First-principles data

Crystal & Space group & Case & Method & Remark & Result \\
\hline
magnesium nitride (Mg3N2) & Ia-3, #206 & Cu_Mg defect & r2SCAN with HSE06 band edges & further charges may be stable & zero phonon line (hole capture at charge -1) 1.63 eV; relaxation energy (hole capture at charge -1) 0.50 eV; mean phonon energy (hole capture at charge -1) 50 meV; lower bound on the Huang Rhys factor (hole capture at charge -1) 10.1; classical barrier to nonradiative capture (hole capture at charge -1) 0.64 eV; emission peak if radiative (hole capture at charge -1) 1.13 eV \\
(101)-oriented Gd5In3O surface & I4/mcm, #140 & terminated by In over 3 Gd & r2SCAN & - & work function 3.57 eV \\